Relaxed structures from a DFT study of the Mo adatom on Si-terminated C11b MoSi2(112)

They can include metastable forms and reference structures, such as a clean host or a free molecule. Learned potentials proposed many of the starting structures, and made any amorphous part.

A slab (Mo61Si150), relaxed in r2SCAN with the first 90 atoms held:
211
Lattice="13.5521 13.584 0 -13.5521 9.056 0 0 0 24" pbc="T T F"
Si -1.136 2.264 6.5
Si -5.653 6.792 6.5
Si -1.136 6.792 6.5
Si 3.382 6.792 6.5
Si -10.17 11.32 6.5
Si -5.653 11.32 6.5
Si -1.136 11.32 6.5
Si 3.382 11.32 6.5
Si 7.899 11.32 6.5
Si -5.653 15.848 6.5
Si -1.136 15.848 6.5
Si 3.382 15.848 6.5
Si 7.899 15.848 6.5
Si -1.136 20.376 6.5
Si 3.382 20.376 6.5
Si -2.29 4.528 7.168
Si 2.228 4.528 7.168
Si -11.325 9.056 7.168
Si -6.807 9.056 7.168
Si -2.29 9.056 7.168
Si 2.228 9.056 7.168
Si 6.745 9.056 7.168
Si -6.807 13.584 7.168
Si -2.29 13.584 7.168
Si 2.228 13.584 7.168
Si 6.745 13.584 7.168
Si 11.262 13.584 7.168
Si -2.29 18.112 7.168
Si 2.228 18.112 7.168
Si 6.745 18.112 7.168
Mo 1.113 2.264 7.814
Mo -7.921 6.792 7.814
Mo -3.404 6.792 7.814
Mo 1.113 6.792 7.814
Mo 5.631 6.792 7.814
Mo -7.921 11.32 7.814
Mo -3.404 11.32 7.814
Mo 1.113 11.32 7.814
Mo 5.631 11.32 7.814
Mo 10.148 11.32 7.814
Mo -3.404 15.848 7.814
Mo 1.113 15.848 7.814
Mo 5.631 15.848 7.814
Mo 10.148 15.848 7.814
Mo 1.113 20.376 7.814
Si -0.001 0 8.459
Si -4.518 4.528 8.459
Si -0.001 4.528 8.459
Si 4.516 4.528 8.459
Si -9.036 9.056 8.459
Si -4.518 9.056 8.459
Si -0.001 9.056 8.459
Si 4.516 9.056 8.459
Si 9.034 9.056 8.459
Si -4.518 13.584 8.459
Si -0.001 13.584 8.459
Si 4.516 13.584 8.459
Si 9.034 13.584 8.459
Si -0.001 18.112 8.459
Si 4.516 18.112 8.459
Si -1.155 2.264 9.128
Si -5.672 6.792 9.128
Si -1.155 6.792 9.128
Si 3.362 6.792 9.128
Si -10.19 11.32 9.128
Si -5.672 11.32 9.128
Si -1.155 11.32 9.128
Si 3.362 11.32 9.128
Si 7.88 11.32 9.128
Si -5.672 15.848 9.128
Si -1.155 15.848 9.128
Si 3.362 15.848 9.128
Si 7.88 15.848 9.128
Si -1.155 20.376 9.128
Si 3.362 20.376 9.128
Mo -2.269 4.528 9.773
Mo 2.248 4.528 9.773
Mo -11.304 9.056 9.773
Mo -6.787 9.056 9.773
Mo -2.269 9.056 9.773
Mo 2.248 9.056 9.773
Mo 6.765 9.056 9.773
Mo -6.787 13.584 9.773
Mo -2.269 13.584 9.773
Mo 2.248 13.584 9.773
Mo 6.765 13.584 9.773
Mo 11.283 13.584 9.773
Mo -2.269 18.112 9.773
Mo 2.248 18.112 9.773
Mo 6.765 18.112 9.773
Si 1.117 2.265 10.412
Si -7.919 6.787 10.419
Si -3.404 6.787 10.419
Si 1.116 6.793 10.414
Si 5.638 6.79 10.415
Si -7.916 11.317 10.415
Si -3.399 11.313 10.415
Si 1.118 11.322 10.415
Si 5.637 11.318 10.415
Si 10.153 11.316 10.414
Si -3.399 15.845 10.412
Si 5.64 15.847 10.418
Si 10.153 15.843 10.416
Si 1.117 15.85 10.411
Si 1.123 20.371 10.42
Si 4.475 18.107 11.018
Si -4.553 4.522 11.091
Si -0.026 4.53 11.09
Si 4.493 4.531 11.089
Si -9.06 9.056 11.088
Si -4.548 9.051 11.098
Si -0.025 9.056 11.092
Si 4.494 9.056 11.091
Si 9.016 9.056 11.095
Si -4.537 13.584 11.089
Si -0.023 13.584 11.091
Si 4.495 13.581 11.088
Si 9.01 13.581 11.094
Si 13.529 13.587 11.086
Si -0.013 18.112 11.107
Mo -1.143 2.268 11.729
Mo -5.675 6.785 11.749
Mo -1.15 6.796 11.738
Mo 3.376 6.793 11.739
Mo -10.179 11.336 11.734
Mo -5.656 11.325 11.734
Mo -1.143 11.323 11.737
Mo 3.376 11.313 11.735
Mo 7.894 11.317 11.737
Mo 3.364 15.825 11.708
Mo 7.889 15.844 11.743
Mo -5.655 15.851 11.734
Mo -1.142 15.851 11.735
Mo -1.136 20.382 11.734
Mo 3.373 20.372 11.773
Si -2.3 4.511 12.312
Si 2.225 4.537 12.312
Si -6.814 9.043 12.326
Si -2.3 9.042 12.316
Si 6.749 9.041 12.315
Si -11.329 9.061 12.319
Si 2.226 9.066 12.316
Si -6.804 13.575 12.312
Si -2.287 13.573 12.316
Si 2.224 13.594 12.314
Si 6.744 13.572 12.317
Si 11.262 13.579 12.315
Si -2.279 18.105 12.321
Si 2.227 18.098 12.391
Si 6.744 18.104 12.365
Si -3.39 2.277 13.213
Si 1.119 2.286 13.17
Si -7.923 6.813 13.245
Si -3.403 6.809 13.206
Si 1.124 6.797 13.189
Si 5.649 6.809 13.189
Si -3.391 11.337 13.189
Si 1.13 11.312 13.189
Si 5.645 11.327 13.187
Si 10.176 11.336 13.202
Si -7.898 11.358 13.185
Si 1.117 15.85 13.16
Si 5.636 15.835 13.179
Si -3.38 15.873 13.191
Si 1.104 20.37 13.177
Mo -4.575 4.514 13.646
Mo -0.053 4.537 13.645
Mo 4.464 4.538 13.646
Mo 4.467 9.049 13.648
Mo -9.085 9.124 13.615
Mo -0.054 9.065 13.645
Mo 8.993 9.059 13.649
Mo -4.564 13.592 13.639
Mo -0.045 13.593 13.645
Mo 4.463 13.574 13.641
Mo 8.981 13.579 13.647
Mo 13.5 13.605 13.633
Mo 4.468 18.067 13.596
Mo -4.585 9.054 13.656
Mo -0.031 18.113 13.661
Si -1.132 2.326 14.309
Si -5.664 6.792 14.325
Si 3.374 6.782 14.316
Si -1.129 6.859 14.318
Si 3.381 11.268 14.312
Si -10.174 11.365 14.308
Si -5.626 11.403 14.313
Si -1.121 11.391 14.317
Si 7.905 11.369 14.312
Si 3.365 15.802 14.279
Si -5.638 15.915 14.312
Si -1.099 15.917 14.322
Si 7.872 15.881 14.315
Si -1.1 20.436 14.319
Si -10.214 6.995 14.396
Si -2.38 4.82 14.749
Si -2.383 9.37 14.749
Si 2.158 4.553 14.768
Si 2.15 8.912 14.771
Si -11.4 9.284 14.767
Si 6.674 9.315 14.76
Si -6.903 9.428 14.767
Si 2.158 13.335 14.76
Si 6.675 13.734 14.773
Si 11.193 13.837 14.758
Si -6.877 13.879 14.753
Si -2.369 13.899 14.752
Si -2.338 18.376 14.755
Si 2.238 17.885 15.03
Si 6.745 18.122 15.018
Mo 4.439 18.95 15.746

A slab (Mo61Si150), relaxed in r2SCAN with the first 90 atoms held:
211
Lattice="13.5521 13.584 0 -13.5521 9.056 0 0 0 24" pbc="T T F"
Si -1.136 2.264 6.5
Si -5.653 6.792 6.5
Si -1.136 6.792 6.5
Si 3.382 6.792 6.5
Si -10.17 11.32 6.5
Si -5.653 11.32 6.5
Si -1.136 11.32 6.5
Si 3.382 11.32 6.5
Si 7.899 11.32 6.5
Si -5.653 15.848 6.5
Si -1.136 15.848 6.5
Si 3.382 15.848 6.5
Si 7.899 15.848 6.5
Si -1.136 20.376 6.5
Si 3.382 20.376 6.5
Si -2.29 4.528 7.168
Si 2.228 4.528 7.168
Si -11.325 9.056 7.168
Si -6.807 9.056 7.168
Si -2.29 9.056 7.168
Si 2.228 9.056 7.168
Si 6.745 9.056 7.168
Si -6.807 13.584 7.168
Si -2.29 13.584 7.168
Si 2.228 13.584 7.168
Si 6.745 13.584 7.168
Si 11.262 13.584 7.168
Si -2.29 18.112 7.168
Si 2.228 18.112 7.168
Si 6.745 18.112 7.168
Mo 1.113 2.264 7.814
Mo -7.921 6.792 7.814
Mo -3.404 6.792 7.814
Mo 1.113 6.792 7.814
Mo 5.631 6.792 7.814
Mo -7.921 11.32 7.814
Mo -3.404 11.32 7.814
Mo 1.113 11.32 7.814
Mo 5.631 11.32 7.814
Mo 10.148 11.32 7.814
Mo -3.404 15.848 7.814
Mo 1.113 15.848 7.814
Mo 5.631 15.848 7.814
Mo 10.148 15.848 7.814
Mo 1.113 20.376 7.814
Si -0.001 0 8.459
Si -4.518 4.528 8.459
Si -0.001 4.528 8.459
Si 4.516 4.528 8.459
Si -9.036 9.056 8.459
Si -4.518 9.056 8.459
Si -0.001 9.056 8.459
Si 4.516 9.056 8.459
Si 9.034 9.056 8.459
Si -4.518 13.584 8.459
Si -0.001 13.584 8.459
Si 4.516 13.584 8.459
Si 9.034 13.584 8.459
Si -0.001 18.112 8.459
Si 4.516 18.112 8.459
Si -1.155 2.264 9.128
Si -5.672 6.792 9.128
Si -1.155 6.792 9.128
Si 3.362 6.792 9.128
Si -10.19 11.32 9.128
Si -5.672 11.32 9.128
Si -1.155 11.32 9.128
Si 3.362 11.32 9.128
Si 7.88 11.32 9.128
Si -5.672 15.848 9.128
Si -1.155 15.848 9.128
Si 3.362 15.848 9.128
Si 7.88 15.848 9.128
Si -1.155 20.376 9.128
Si 3.362 20.376 9.128
Mo -2.269 4.528 9.773
Mo 2.248 4.528 9.773
Mo -11.304 9.056 9.773
Mo -6.787 9.056 9.773
Mo -2.269 9.056 9.773
Mo 2.248 9.056 9.773
Mo 6.765 9.056 9.773
Mo -6.787 13.584 9.773
Mo -2.269 13.584 9.773
Mo 2.248 13.584 9.773
Mo 6.765 13.584 9.773
Mo 11.283 13.584 9.773
Mo -2.269 18.112 9.773
Mo 2.248 18.112 9.773
Mo 6.765 18.112 9.773
Si 1.113 2.265 10.347
Si -7.927 11.318 10.343
Si -7.915 6.794 10.417
Si -3.4 6.79 10.418
Si 1.122 6.787 10.414
Si 5.635 6.785 10.417
Si -3.397 11.314 10.414
Si 1.115 11.319 10.415
Si 5.636 11.315 10.416
Si 10.154 11.316 10.413
Si -3.401 15.841 10.417
Si 1.116 15.849 10.414
Si 5.635 15.848 10.415
Si 10.136 15.845 10.397
Si 1.123 20.381 10.413
Si -4.539 4.529 11.096
Si -0.011 4.539 11.093
Si 4.494 4.529 11.075
Si 4.49 9.05 11.098
Si -9.058 9.053 11.07
Si -4.551 9.054 11.099
Si -0.026 9.055 11.095
Si 9.011 9.053 11.093
Si -4.548 13.579 11.097
Si -0.028 13.583 11.094
Si 4.492 13.584 11.093
Si 9.016 13.582 11.095
Si 13.542 13.578 11.096
Si -0.023 18.114 11.093
Si 4.492 18.118 11.097
Mo -1.15 2.268 11.733
Mo -5.667 6.796 11.743
Mo -1.137 6.79 11.737
Mo -10.188 11.322 11.704
Mo -5.673 11.316 11.725
Mo -1.149 11.32 11.741
Mo 3.374 11.316 11.744
Mo 7.895 11.319 11.741
Mo -5.667 15.841 11.739
Mo 3.375 15.849 11.742
Mo 7.894 15.849 11.741
Mo -1.145 15.852 11.737
Mo -1.134 20.388 11.739
Mo 3.369 6.79 11.757
Mo 3.368 20.374 11.752
Si -2.28 4.528 12.326
Si -2.3 9.036 12.32
Si 2.224 9.049 12.32
Si 6.742 9.032 12.321
Si -6.812 9.056 12.347
Si -6.81 13.576 12.34
Si -2.3 13.569 12.322
Si 2.224 13.589 12.317
Si 6.747 13.57 12.315
Si 11.275 13.576 12.328
Si -2.289 18.103 12.319
Si 2.226 18.126 12.32
Si 6.745 18.107 12.319
Si 2.263 4.508 12.383
Si -11.292 9.086 12.383
Si 1.055 2.277 12.85
Si -7.963 11.323 12.872
Si -3.38 2.283 13.2
Si -7.918 6.823 13.195
Si -3.389 6.807 13.217
Si 1.122 6.787 13.184
Si 5.629 6.779 13.198
Si -3.405 11.337 13.206
Si 1.125 11.324 13.192
Si 5.641 11.331 13.187
Si 10.168 11.343 13.192
Si -3.393 15.863 13.198
Si 1.126 15.85 13.189
Si 5.643 15.865 13.187
Si 1.125 20.39 13.174
Mo -4.561 4.528 13.644
Mo -9.068 9.104 13.619
Mo 8.983 9.059 13.645
Mo -9.066 13.52 13.636
Mo -0.055 13.592 13.648
Mo 4.464 13.582 13.649
Mo 8.99 13.588 13.646
Mo -0.05 18.131 13.648
Mo -0.01 0.041 13.659
Mo -0.009 4.503 13.653
Mo -0.056 9.049 13.652
Mo 4.458 9.044 13.66
Mo -4.6 9.061 13.673
Mo -4.592 13.571 13.662
Mo 4.464 18.119 13.658
Si -1.078 2.319 14.339
Si -10.157 6.789 14.321
Si -5.661 6.812 14.319
Si -1.125 6.825 14.315
Si 3.391 6.785 14.327
Si 3.374 11.332 14.322
Si -5.727 11.354 14.297
Si -1.121 11.389 14.321
Si 7.912 11.389 14.319
Si 3.375 15.822 14.32
Si -5.647 15.918 14.314
Si -1.126 15.919 14.315
Si 7.91 15.908 14.32
Si -1.111 20.465 14.315
Mo -10.963 11.3 14.665
Si -6.872 4.712 14.77
Si -2.334 4.734 14.781
Si 2.151 9.187 14.769
Si -2.385 9.378 14.759
Si 6.666 9.364 14.76
Si 2.155 13.544 14.776
Si -6.899 13.918 14.826
Si -2.39 13.892 14.764
Si 6.675 13.856 14.757
Si 11.197 13.874 14.774
Si 2.152 17.925 14.769
Si -2.372 18.423 14.759
Si 2.204 4.732 14.922
Si -11.348 8.822 14.922
Si -6.897 9.07 14.882
Si -8.368 11.271 15.179

A slab (Mo61Si150), relaxed in r2SCAN with the first 90 atoms held:
211
Lattice="13.5521 13.584 0 -13.5521 9.056 0 0 0 24" pbc="T T F"
Si -1.136 2.264 6.5
Si -5.653 6.792 6.5
Si -1.136 6.792 6.5
Si 3.382 6.792 6.5
Si -10.17 11.32 6.5
Si -5.653 11.32 6.5
Si -1.136 11.32 6.5
Si 3.382 11.32 6.5
Si 7.899 11.32 6.5
Si -5.653 15.848 6.5
Si -1.136 15.848 6.5
Si 3.382 15.848 6.5
Si 7.899 15.848 6.5
Si -1.136 20.376 6.5
Si 3.382 20.376 6.5
Si -2.29 4.528 7.168
Si 2.228 4.528 7.168
Si -11.325 9.056 7.168
Si -6.807 9.056 7.168
Si -2.29 9.056 7.168
Si 2.228 9.056 7.168
Si 6.745 9.056 7.168
Si -6.807 13.584 7.168
Si -2.29 13.584 7.168
Si 2.228 13.584 7.168
Si 6.745 13.584 7.168
Si 11.262 13.584 7.168
Si -2.29 18.112 7.168
Si 2.228 18.112 7.168
Si 6.745 18.112 7.168
Mo 1.113 2.264 7.814
Mo -7.921 6.792 7.814
Mo -3.404 6.792 7.814
Mo 1.113 6.792 7.814
Mo 5.631 6.792 7.814
Mo -7.921 11.32 7.814
Mo -3.404 11.32 7.814
Mo 1.113 11.32 7.814
Mo 5.631 11.32 7.814
Mo 10.148 11.32 7.814
Mo -3.404 15.848 7.814
Mo 1.113 15.848 7.814
Mo 5.631 15.848 7.814
Mo 10.148 15.848 7.814
Mo 1.113 20.376 7.814
Si -0.001 0 8.459
Si -4.518 4.528 8.459
Si -0.001 4.528 8.459
Si 4.516 4.528 8.459
Si -9.036 9.056 8.459
Si -4.518 9.056 8.459
Si -0.001 9.056 8.459
Si 4.516 9.056 8.459
Si 9.034 9.056 8.459
Si -4.518 13.584 8.459
Si -0.001 13.584 8.459
Si 4.516 13.584 8.459
Si 9.034 13.584 8.459
Si -0.001 18.112 8.459
Si 4.516 18.112 8.459
Si -1.155 2.264 9.128
Si -5.672 6.792 9.128
Si -1.155 6.792 9.128
Si 3.362 6.792 9.128
Si -10.19 11.32 9.128
Si -5.672 11.32 9.128
Si -1.155 11.32 9.128
Si 3.362 11.32 9.128
Si 7.88 11.32 9.128
Si -5.672 15.848 9.128
Si -1.155 15.848 9.128
Si 3.362 15.848 9.128
Si 7.88 15.848 9.128
Si -1.155 20.376 9.128
Si 3.362 20.376 9.128
Mo -2.269 4.528 9.773
Mo 2.248 4.528 9.773
Mo -11.304 9.056 9.773
Mo -6.787 9.056 9.773
Mo -2.269 9.056 9.773
Mo 2.248 9.056 9.773
Mo 6.765 9.056 9.773
Mo -6.787 13.584 9.773
Mo -2.269 13.584 9.773
Mo 2.248 13.584 9.773
Mo 6.765 13.584 9.773
Mo 11.283 13.584 9.773
Mo -2.269 18.112 9.773
Mo 2.248 18.112 9.773
Mo 6.765 18.112 9.773
Si 1.11 2.268 10.336
Si -7.914 6.784 10.414
Si -3.398 6.789 10.406
Si 1.119 6.794 10.406
Si 5.634 6.785 10.418
Si -7.922 11.314 10.401
Si -3.395 11.316 10.413
Si 1.118 11.32 10.414
Si 5.637 11.316 10.414
Si 10.156 11.313 10.416
Si -3.399 15.843 10.416
Si 1.118 15.843 10.416
Si 5.63 15.842 10.406
Si 10.132 15.843 10.382
Si 1.12 20.364 10.419
Si -4.54 4.53 11.081
Si -0.029 4.546 11.081
Si 4.484 4.534 11.11
Si -9.054 9.047 11.087
Si -4.534 9.05 11.083
Si -0.022 9.064 11.087
Si 4.493 9.056 11.093
Si 9.011 9.055 11.094
Si -4.544 13.585 11.095
Si -0.024 13.586 11.091
Si 4.495 13.584 11.091
Si 9.016 13.58 11.093
Si 13.534 13.571 11.103
Si -0.023 18.105 11.092
Si 4.495 18.102 11.089
Mo -1.165 2.272 11.744
Mo -5.652 6.783 11.724
Mo -1.139 6.816 11.715
Mo -5.661 11.319 11.732
Mo -1.14 11.324 11.734
Mo 3.378 11.325 11.735
Mo 7.897 11.323 11.74
Mo -5.666 15.846 11.737
Mo -1.144 15.848 11.735
Mo 3.374 15.847 11.734
Mo 7.896 15.847 11.728
Mo -1.138 20.375 11.741
Mo 3.374 20.364 11.735
Mo 3.362 6.793 11.764
Mo -10.201 11.321 11.844
Si -2.295 4.543 12.318
Si -11.295 8.999 12.349
Si -6.784 9.026 12.31
Si 6.745 9.041 12.318
Si -2.289 9.053 12.31
Si 2.227 9.059 12.32
Si 11.273 13.54 12.322
Si -6.817 13.577 12.338
Si -2.298 13.569 12.316
Si 2.225 13.574 12.314
Si 6.745 13.575 12.316
Si -2.291 18.1 12.316
Si 2.226 18.096 12.317
Si 6.741 18.093 12.308
Si 2.214 4.536 12.389
Si 1.021 2.214 12.8
Si -3.431 2.321 13.105
Si 1.098 6.846 13.135
Si -7.838 11.318 13.091
Si -7.878 6.766 13.189
Si -3.389 6.809 13.197
Si 5.648 6.795 13.169
Si -3.391 11.339 13.207
Si 5.649 11.348 13.184
Si 10.169 11.349 13.206
Si 1.128 11.351 13.19
Si -3.389 15.868 13.193
Si 1.125 15.868 13.191
Si 5.651 15.864 13.197
Si 1.135 20.385 13.205
Mo -4.582 4.532 13.626
Mo -0.111 4.629 13.615
Mo -9.01 8.984 13.628
Mo -4.548 9.047 13.629
Mo -0.052 9.072 13.642
Mo 4.467 9.065 13.646
Mo 8.981 9.06 13.646
Mo -0.056 13.587 13.643
Mo 4.468 13.589 13.642
Mo 8.988 13.605 13.641
Mo -0.052 18.113 13.645
Mo 4.47 18.099 13.639
Mo 0.004 0.019 13.667
Mo 4.451 4.493 13.679
Mo -4.58 13.584 13.651
Si -10.143 6.835 14.319
Si -5.631 6.846 14.307
Si -1.157 6.875 14.293
Si 3.473 6.878 14.344
Si -5.632 11.366 14.329
Si -1.126 11.393 14.317
Si 3.403 11.4 14.316
Si 7.929 11.405 14.322
Si -5.628 15.919 14.319
Si -1.12 15.916 14.318
Si 3.396 15.911 14.316
Si 7.913 15.919 14.311
Si -1.091 20.473 14.338
Si -0.897 2.408 14.455
Si -9.594 11.148 14.647
Si 6.662 9.399 14.75
Si -2.379 13.898 14.749
Si 11.189 14.127 14.688
Si -2.368 18.446 14.744
Si -6.883 4.8 14.752
Si -2.395 4.809 14.759
Si -6.826 9.289 14.755
Si -2.359 9.347 14.75
Si -11.295 9.361 14.786
Si 2.139 9.403 14.753
Si 2.142 13.893 14.751
Si 6.672 13.884 14.752
Si -6.921 13.958 14.789
Si 2.15 18.394 14.758
Mo 1.738 2.772 14.942
Si 1.995 5.18 14.894

A slab (Mo61Si150), relaxed in r2SCAN with the first 90 atoms held:
211
Lattice="13.5521 13.584 0 -13.5521 9.056 0 0 0 24" pbc="T T F"
Si -1.136 2.264 6.5
Si -5.653 6.792 6.5
Si -1.136 6.792 6.5
Si 3.382 6.792 6.5
Si -10.17 11.32 6.5
Si -5.653 11.32 6.5
Si -1.136 11.32 6.5
Si 3.382 11.32 6.5
Si 7.899 11.32 6.5
Si -5.653 15.848 6.5
Si -1.136 15.848 6.5
Si 3.382 15.848 6.5
Si 7.899 15.848 6.5
Si -1.136 20.376 6.5
Si 3.382 20.376 6.5
Si -2.29 4.528 7.168
Si 2.228 4.528 7.168
Si -11.325 9.056 7.168
Si -6.807 9.056 7.168
Si -2.29 9.056 7.168
Si 2.228 9.056 7.168
Si 6.745 9.056 7.168
Si -6.807 13.584 7.168
Si -2.29 13.584 7.168
Si 2.228 13.584 7.168
Si 6.745 13.584 7.168
Si 11.262 13.584 7.168
Si -2.29 18.112 7.168
Si 2.228 18.112 7.168
Si 6.745 18.112 7.168
Mo 1.113 2.264 7.814
Mo -7.921 6.792 7.814
Mo -3.404 6.792 7.814
Mo 1.113 6.792 7.814
Mo 5.631 6.792 7.814
Mo -7.921 11.32 7.814
Mo -3.404 11.32 7.814
Mo 1.113 11.32 7.814
Mo 5.631 11.32 7.814
Mo 10.148 11.32 7.814
Mo -3.404 15.848 7.814
Mo 1.113 15.848 7.814
Mo 5.631 15.848 7.814
Mo 10.148 15.848 7.814
Mo 1.113 20.376 7.814
Si -0.001 0 8.459
Si -4.518 4.528 8.459
Si -0.001 4.528 8.459
Si 4.516 4.528 8.459
Si -9.036 9.056 8.459
Si -4.518 9.056 8.459
Si -0.001 9.056 8.459
Si 4.516 9.056 8.459
Si 9.034 9.056 8.459
Si -4.518 13.584 8.459
Si -0.001 13.584 8.459
Si 4.516 13.584 8.459
Si 9.034 13.584 8.459
Si -0.001 18.112 8.459
Si 4.516 18.112 8.459
Si -1.155 2.264 9.128
Si -5.672 6.792 9.128
Si -1.155 6.792 9.128
Si 3.362 6.792 9.128
Si -10.19 11.32 9.128
Si -5.672 11.32 9.128
Si -1.155 11.32 9.128
Si 3.362 11.32 9.128
Si 7.88 11.32 9.128
Si -5.672 15.848 9.128
Si -1.155 15.848 9.128
Si 3.362 15.848 9.128
Si 7.88 15.848 9.128
Si -1.155 20.376 9.128
Si 3.362 20.376 9.128
Mo -2.269 4.528 9.773
Mo 2.248 4.528 9.773
Mo -11.304 9.056 9.773
Mo -6.787 9.056 9.773
Mo -2.269 9.056 9.773
Mo 2.248 9.056 9.773
Mo 6.765 9.056 9.773
Mo -6.787 13.584 9.773
Mo -2.269 13.584 9.773
Mo 2.248 13.584 9.773
Mo 6.765 13.584 9.773
Mo 11.283 13.584 9.773
Mo -2.269 18.112 9.773
Mo 2.248 18.112 9.773
Mo 6.765 18.112 9.773
Si 1.116 2.262 10.41
Si -7.924 6.782 10.361
Si -3.394 6.785 10.407
Si 1.12 6.786 10.41
Si 5.636 6.787 10.412
Si -7.913 11.318 10.42
Si -3.403 11.322 10.409
Si 1.12 11.318 10.412
Si 5.636 11.316 10.414
Si 10.15 11.318 10.411
Si -3.4 15.843 10.414
Si 1.116 15.844 10.412
Si 5.638 15.839 10.412
Si 10.15 15.847 10.415
Si 1.109 20.374 10.401
Si -4.548 4.524 11.103
Si -0.023 4.527 11.093
Si 4.495 4.53 11.096
Si -9.058 9.059 11.071
Si -4.541 9.062 11.061
Si -0.018 9.056 11.086
Si 4.493 9.056 11.09
Si 9.01 9.058 11.089
Si -4.545 13.584 11.091
Si -0.025 13.585 11.092
Si 4.492 13.582 11.089
Si 9.01 13.586 11.092
Si 13.526 13.588 11.088
Si -0.028 18.112 11.09
Si 4.493 18.087 11.072
Mo -1.143 2.272 11.739
Mo -5.662 6.787 11.73
Mo -1.139 6.788 11.732
Mo 3.376 6.794 11.737
Mo -1.142 11.326 11.734
Mo 3.376 11.322 11.737
Mo 7.891 11.325 11.736
Mo 3.371 15.843 11.73
Mo -5.661 15.854 11.739
Mo -1.144 15.852 11.737
Mo 7.891 15.855 11.745
Mo -1.141 20.382 11.734
Mo -10.165 11.314 11.755
Mo -5.658 11.325 11.76
Mo 3.373 20.363 11.758
Si -2.298 4.523 12.324
Si 2.228 4.51 12.323
Si -11.334 9.04 12.324
Si -6.807 9.023 12.304
Si -2.273 9.045 12.301
Si 2.228 9.046 12.319
Si 6.744 9.05 12.316
Si -6.815 13.559 12.331
Si -2.292 13.579 12.317
Si 2.222 13.575 12.314
Si 6.742 13.575 12.319
Si 11.258 13.581 12.319
Si -2.294 18.106 12.314
Si 2.208 18.1 12.318
Si 6.742 18.087 12.34
Si -7.93 6.742 12.968
Si -3.38 11.347 13.136
Si -3.398 2.3 13.211
Si 1.107 2.277 13.172
Si -3.372 6.82 13.159
Si 1.129 6.814 13.184
Si 5.644 6.823 13.165
Si -7.885 11.347 13.249
Si 1.129 11.34 13.192
Si 5.642 11.346 13.184
Si 10.166 11.35 13.191
Si -3.389 15.882 13.176
Si 1.125 15.861 13.188
Si 5.64 15.86 13.194
Si 1.099 20.387 13.17
Mo 4.457 4.54 13.646
Mo -9.052 9.004 13.62
Mo -4.575 9.06 13.593
Mo -0.041 9.056 13.633
Mo 4.464 9.064 13.645
Mo 8.983 9.07 13.641
Mo -4.573 13.602 13.646
Mo 4.459 13.586 13.642
Mo 8.982 13.594 13.642
Mo 13.495 13.592 13.637
Mo -0.055 18.119 13.645
Mo 4.453 18.088 13.602
Mo -0.059 4.53 13.651
Mo -4.61 4.572 13.689
Mo -0.059 13.588 13.65
Si -1.132 2.332 14.318
Si -5.652 6.908 14.328
Si -1.119 6.868 14.314
Si 3.412 6.87 14.317
Si -10.141 11.358 14.319
Si -1.115 11.379 14.317
Si 3.391 11.385 14.316
Si 7.914 11.401 14.314
Si -5.618 15.943 14.319
Si -1.109 15.931 14.321
Si 3.377 15.893 14.307
Si 7.904 15.906 14.328
Si -1.119 20.449 14.317
Si -10.195 6.818 14.368
Si -5.518 11.451 14.464
Si -2.368 9.353 14.73
Si -2.385 4.86 14.77
Si 2.132 4.893 14.753
Si -11.39 9.289 14.77
Mo -6.829 9.409 14.819
Si 2.141 9.357 14.763
Si 6.659 9.39 14.752
Si 2.146 13.825 14.76
Si 6.659 13.875 14.765
Si 11.183 13.872 14.762
Si -6.909 14.001 14.755
Si -2.386 13.955 14.755
Si 2.168 18.253 14.771
Si -2.377 18.427 14.752
Si -6.949 4.825 14.852
Si -7.874 7.174 15.495
